DFT results

We ran scalar-relativistic r²SCAN on a single gas-phase pair of neutral Fe and Tl atoms (lowest electronic state found, classical scattering by the repulsive part of the potential, by centre-of-mass energy) (remark: not checked against measurements) and found that its diffusion cross section at 100 eV is 4.74 Å², its diffusion cross section at 300 eV is 2.96 Å², its diffusion cross section at 1000 eV is 1.64 Å² and its diffusion cross section at 3000 eV is 0.910 Å². When intermetallic Al3Ti (#139) (0.2 at.% excess Al, D022 structure) is calculated with PBEsol + dilute-defect thermodynamics (remark: the same calculation in r2SCAN missed its lab check on diffusion in compounds; a lower path may exist), the effective activation energy for divacancy-mediated diffusion along the c axis at 300 °C (formation + migration) is 4.97 eV. When a C atom (in C8H10O2Ru; bonded to O and Ru, and to 3 Ru of the surface; one of 2 alike) of the adsorbed product of the step Ru(dmbd)(CO)3 → Ru(dmbd)(CO)2* + CO* (dmbd = 2,3-dimethylbutadiene) on bare (0001)-oriented ruthenium surface (coverage 0.99 per nm²) is calculated with RPBE ΔSCF on r²SCAN+rVV10 geometries (remark: not checked against measurements; the product may have lower forms), the C 1s core-level shift (work function of the adsorbate-free surface added) with respect to C bound to O and Ru in gaseous Ru(dmbd)(CO)3 is -2.65 eV. When the reaction Si-O + H2O → Si-OH + H-O of one molecule with one Si-O bond in Si22C22O33H66 model of organosilicate glass (SiCOH) with a methyl-to-silicon ratio of 1 (at one 1.62 Å bond picked as typical, with the attacked Si bonded to 3 O and 1 C, and the leaving O to 2 Si at an angle of 168° to the bond) is calculated with PBE0-D3(BJ) on r²SCAN+rVV10 geometries (remark: the same calculation in r2SCAN+rVV10 missed its lab check on reaction energies; the glass is a bond-switching model), the overall reaction energy from the free gas molecule and guest-free glass to the product (negative if downhill) is -0.13 eV. When the pre-reactive complex for the protonolysis reaction NbF5 + N2H4 → Nb(NH2NH)F4 + HF in the gas phase (singlet) is calculated with ωB97X-D3(BJ), the r_Nb–F (bond cleaved in the reaction) is 1.88 Å, the Nb–F Mayer BO (bond cleaved in the reaction) is 0.90, the r_H–N (bond cleaved in the reaction) is 1.02 Å, the H–N Mayer BO (bond cleaved in the reaction) is 0.98, the r_Nb–N (bond formed during the reaction) is 2.31 Å and the MBO of the Nb–N bond that forms in the reaction is 0.52. When Cu_5 on clean GaAs(110) (lowest form found, unreacted with the surface) is calculated with PBEsol (remark: the same calculation in r2SCAN+rVV10 missed its lab check; an atom lies within the surface; may include a change of the surface itself; rests on an intact structure that is metastable against reacting with the surface), the energy to remove one atom from the cluster as an isolated adatom is 0.84 eV. When yttrium and niobium co-doped ZrO2, monoclinic P21/c polymorph, 3.12% and 3.12% of cation sites respectively (stress-free, one quasi-random Zr30YNbO64 cell) is calculated with HSE06, the average low-frequency dielectric constant at constant strain is 19.6, the smallest principal value of εr^S (static) is 16.4, the intermediate principal static dielectric constant (strain-clamped) is 20.4 and the highest principal component of the static clamped-strain permittivity is 22.2. We ran binary-encounter-Bethe (BEB) theory on Hartree-Fock orbitals with an ωB97M-V threshold on gaseous Si(nBu)F3 (name: butyltrifluorosilane) (remark: not checked against measurements) and found that its kiz (Maxwellian, Te = 2 eV) is 1e-16 m³/s, its kiz (Maxwellian, Te = 3 eV) is 1.2e-15 m³/s, its kiz (Maxwellian, Te = 5 eV) is 1.1e-14 m³/s and its kiz (Maxwellian, Te = 10 eV) is 7.6e-14 m³/s. When the reaction O-H* + MoO2Cl2 → O-MoO2Cl* + HCl at a full inhibitor layer of (dimethylamino)trimethylsilane (bound by SiMe3(NMe2) + H* → SiC3H9* + C2H7N; 2.5 per nm²), less one molecule per cell, on amorphous Si2N2O with 1.7 NH2, 3.4 OH and 3.4 NH per nm² (1.18 nm² cell, gas at 10 Pa) is calculated with transition-state theory on rev-vdW-DF2//r²SCAN+rVV10 (remark: not checked against measurements; its edge-sharing tetrahedra may be unusually reactive; one patch of a glass that a learned potential made; the slab has a lower form; with estimated vibrations), the log10 of the site-normalized net reaction rate in s⁻¹ at 250 °C, with competing channels neglected is 2.7, the log10 of the site-normalized net reaction rate in s⁻¹ at 400 °C, with competing channels neglected is 1.7 and the log10 of the site-normalized net reaction rate in s⁻¹ at 550 °C, with competing channels neglected is 1.1. We ran r²SCAN ΔSCF on r²SCAN+rVV10 geometries on an N atom (in a molecule with no bond to the surface; bonded to H, N and C; donating an H bond to O) of intact adsorbed benzotriazole on (101) surface of α-cristobalite SiO2 with a single-silanol density of 4.9 nm⁻² (coverage 0.61 per nm²) (remark: its lab check passed, but had no case like this) and found that its N 1s XPS binding energy referred to the vacuum level of the surface before adsorption and calibrated to a single measured peak is 406.74 eV. When interstitial Si in NbSi2 (P6222) is calculated with RPBE + transition-state theory with r²SCAN vibrations (remark: the same calculation in r2SCAN missed its lab check on diffusion in compounds), the log10 of the defect diffusivity in the basal plane in cm²/s at 300 °C is -6.0. We ran PBE0-D3(BJ)//ωB97X-D3(BJ) on gaseous Zr(NEt2) (name: (diethylamido)zirconium) (remark: not checked against measurements) and found that its first VDE of the corresponding monoanion is 0.64 eV. We ran r²SCAN+rVV10//rev-vdW-DF2 on H atom transfer from adsorbed CH3CH(CH3)NH to the Si-terminated NiSi2(111) surface, leaving CH3CH(CH3)N* (remark: not checked against measurements) and found that its reaction energy at infinite separation of the adsorbed species is 1.16 eV. When intermetallic Ca3Ag8 (#229) (r2SCAN structure) is calculated with HSE06, the average Fermi velocity is 6.74 ×10⁵ m/s. We ran RPBE on rescaled PBEsol geometries on the (5 5 -1) surface of NiAl (Pm-3m) (unreconstructed, vicinal to (110), second lowest-energy edge termination in PBEsol at midway chemical potentials, whose least coordinated atom is Ni with 7 neighbours, with 0.5 fewer Al atoms per period than the crystal and its terraces would have) (remark: not checked against measurements) and found that its surface energy per unit area (chemical potentials midway between the pure elements' limits) is 1.61 J/m2. We ran r²SCAN-D4/SMD//B3LYP-D4 with no outer waters on the aqueous equilibrium [VOCl(H2O)4]⁺ + Cl⁻ ⇌ [VOCl2(H2O)3] + H2O (remark: the same calculation in ωB97M-V/SMD missed its lab check; the method's mean absolute error on like measurements is 8.8 log units) and found that its log10 K_assoc at T = 25 °C is 8.6. We ran r²SCAN molecular dynamics on a recoiling C atom in C (Fd-3m) (bonded to 4 C, 184-atom cell at 0 K, kicked about 3° off [100], 52° from pointing at a bonded neighbour, on a line that passes 0.2 Å from the C atom 3.5 Å ahead) and found that its maximum displacement of the primary knock-on atom after a recoil of 11.9 eV is 0.85 Å, its maximum displacement of the primary knock-on atom after a recoil of 17.2 eV is 1.15 Å, its maximum displacement of the primary knock-on atom after a recoil of 20.6 eV is 1.47 Å, its maximum displacement of the primary knock-on atom after a recoil of 24.8 eV is 1.82 Å, its maximum displacement of the primary knock-on atom after a recoil of 29.7 eV is 2.11 Å and its maximum displacement of the primary knock-on atom after a recoil of 32.6 eV is 3.15 Å. When an O vacancy with added N near the interface of amorphous Al2O3 on amorphous In3GaZn2O8 (2.6 Å into the amorphous In3GaZn2O8 from interface 1) is calculated with HISS (remark: one site in one model; not checked against measurements), the binding energy Eb referenced to an isolated N atom, positive for a bound state, with the defect charge unchanged at +1 is 2.25 eV and the binding energy Eb referenced to an isolated N atom, positive for a bound state, with the defect charge unchanged at 0 is 3.40 eV. We ran rev-vdW-DF2 on r²SCAN+rVV10 geometries on the reaction Si-H + HF → Si-F + H2 of one molecule with one Si-H bond in hydrogenated a-SiCN containing 39 atom % H (Si36N22C28H54 supercell) (mean over 3 typical bonds) (remark: the same calculation in r2SCAN+rVV10 missed its lab check on reaction energies; the glass is a bond-switching model) and found that its E_products − E_reactants (free molecule and empty glass as reactants, byproduct removed to the gas phase) is -1.41 eV. When a C atom (in C4H10Al; bonded to 2 H, C and Al; one of 2 alike) of the adsorbed product of the step O-H* + AlEt3 → O-AlEt2* + C2H6 on amorphous HfO2 with 6.7 OH per nm² (coverage 0.84 per nm²) is calculated with PBEsol ΔSCF on r²SCAN+rVV10 geometries (remark: not checked against measurements; one small patch, and a learned potential made the glass; the product may have lower forms), the C 1s BE shift from C bound to 2 H, C and Al in gas-phase TEAl is -1.84 eV. We ran HSE06 ΔSCF on r²SCAN geometries on a substitutional As impurity at the Si site in β-Si3N4 (#176) (charge -3, atom: As with 2 N at 1.94 to 1.95 Å and 1 Si at 2.39 Å, part of the defect) (remark: such values missed their lab check) and found that its As 3d BE shift referenced to the arsenic-on-silicon defect with charge +1 is -6.04 eV. When HfCl4 adsorbed on a full inhibitor layer of (dimethylamino)trimethylsilane (bound by SiMe3(NMe2) → SiC5H14N* + ½ H2; 2.0 per nm²), less one molecule per cell, on Mo (110), bare (1.54 nm² cell, gas at 10 Pa) is calculated with transition-state theory on r²SCAN+rVV10 (remark: not checked against measurements; with estimated vibrations), the common logarithm of the fraction of sites occupied by the intact molecule at equilibrium at 250 °C, disregarding reactions is 0.0. When the gas-phase dissociative electron attachment e⁻ + CoCp → Co⁻ + Cp is calculated with PBE0-D3(BJ)//ωB97X-D3(BJ) (remark: not checked against measurements), the minimum energy thermochemically required for the reaction at 0 K is 1.96 eV. We ran scalar-relativistic r²SCAN on an isolated pair of neutral Tc and Ru atoms (lowest electronic state found) and found that its gap from the lowest to the next electron configuration found with the atoms 0.35 Å apart is 0.69 eV, its gap from the lowest to the next electron configuration found with the atoms 0.4 Å apart is 0.34 eV, its gap from the lowest to the next electron configuration found with the atoms 0.45 Å apart is 0.26 eV, its gap from the lowest to the next electron configuration found with the atoms 0.5 Å apart is 0.41 eV, its gap from the lowest to the next electron configuration found with the atoms 0.6 Å apart is 0.12 eV and its gap from the lowest to the next electron configuration found with the atoms 0.7 Å apart is 0.10 eV. When the reaction PH3(g) + Cl* → PH2* + HCl(g) (exchange with a surface group; the two bonds swap partners) at a surface Si atom that is rebonded to a step on Cl/Si(001)-(2×1) with rebonded SB-type steps (4.73 nm² cell) is calculated with ωB97M-V//r²SCAN+rVV10 (remark: not checked against measurements; a higher saddle may lie on the way; includes a rearrangement after desorption; the saddle covers only a later part of the step), the overall activation energy, largest rise from any state to a later one, with desorption included is 1.23 eV. When gaseous FeO(OH)2 (name: dihydroxooxoiron) is calculated with ωB97M-V//ωB97X-D3(BJ), the electronic energy difference (triplet minus quintet) is 0.35 eV. We ran r²SCAN with a full core hole on an O atom (neighbours Ga at 1.89 Å (which has 5 O), Zn at 1.97 Å (4 O), Zn at 2.08 Å (5 O), In at 2.18 Å (5 O)) in a-InGaZnO (In:Ga:Zn = 1:1:2) (defect-free, quenched sample 4, 1 eV broadening, energy scale calibrated to ZnO's measured peak) (remark: such values missed their lab check; a learned potential made the glass) and found that its rising-edge energy at 0.25 Mb in the O K-edge absorption spectrum is 532.01 eV, its O K-edge XAS intensity-weighted average energy (IWAE, 528–548 eV) is 538.81 eV, its O K-edge XANES peak energy (peak 1 of 4) is 534.0 eV, its energy position of oxygen K-edge XANES peak 2 of 4 is 535.5 eV, its position of the 3rd of 4 oxygen K-edge X-ray absorption peaks is 539.4 eV and its position of the 4th of 4 absorption peaks at the O K edge is 541.7 eV. When LaRu4P12 (Im-3) (r2SCAN structure) is calculated with LAK, the Sharvin conductance per unit area through the (001) plane is 0.133 ×10¹⁵ S/m², the Sharvin conductance per unit area through the (110) plane is 0.144 ×10¹⁵ S/m² and the Sharvin conductance per unit area through the (111) plane is 0.151 ×10¹⁵ S/m². When the aqueous conversion of [TaF(OH)5]⁻ (octahedral, singlet) to [TaOF(OH)3]⁻ (trigonal bipyramidal, singlet) (balanced by liquid water) is calculated with LC-ωPBE-D3(BJ)/SMD//B3LYP-D4 with no outer waters (remark: not checked against measurements), the Gibbs energy change under standard-state conditions at 25 °C is 4.9 kJ/mol. When the reaction AlClF2* → AlF2* + Cl* on Al-terminated γ-TiAl(110) is calculated with harmonic transition-state theory on rev-vdW-DF2 (remark: this method missed its lab check on barriers), the base-10 logarithm of the forward reaction rate constant in s⁻¹ at 200 °C is 7.9, the base-10 logarithm of the forward reaction rate constant in s⁻¹ at 300 °C is 8.8, the base-10 logarithm of the forward reaction rate constant in s⁻¹ at 400 °C is 9.4, the base-10 logarithm of the per-site reverse rate constant in s⁻¹ at 300 °C and unit coverages is 11.9 and the log10 of the probability of reaction per surface impingement from the gas at 300 °C is 0.0. We ran a collision-limit estimate on PBE0-D3(BJ) with Lindemann falloff on the gas-phase reaction CHCCHCCCHCHO → CHCCHCCCHCO + H (remark: not checked against measurements) and found that its lg(k_upper / s⁻¹) at 300 °C, 100 Pa of N2 is -9.6. When a single gas-phase pair of neutral He and Cr atoms (lowest electronic state found, relative to the separate atoms) is calculated with scalar-relativistic CCSD(T) (remark: not checked against measurements; less sure, as one determinant describes the pair poorly), the interaction energy at a separation of 0.05 Å is 9667.5 eV.